Calculated properties

compound, symmetry, method, ΔE for F₂ release [eV per molecule], first-stage gravimetric F₂ release capacity [%]
cubic LaAg₃F₁₂, Im3̄, r2SCAN, 1.39, 2.8
tetragonal CaAg₂F₈, I422, r2SCAN, 1.68, 9.3